Computed values

Q: What does r2SCAN+rVV10 give for the band of the Si-O stretch of OH bonded to Si (2 modes per cell) at the reacting site before the step O-Ru(C5H5)* + H2O + H2O → O-Ru(OH)* + CpH + H2O (earlier: RuCp2 binds at O-H and loses Cp as CpH) on hydroxylated α-cristobalite SiO$_{2}$(101) (single silanols, 4.9 OH/nm²) (in-plane cell area of 1.6 nm²) (remark: not checked against measurements)?
A: The IR intensity per cell with the field normal to the surface is 130 km/mol.